diamond-cubic Ge (Fd-3m), Zn on Ge's site, charge -2 by GGA-PBEsol => distance from Zn to Ge (the 4 nearest Ge) 2.38 Å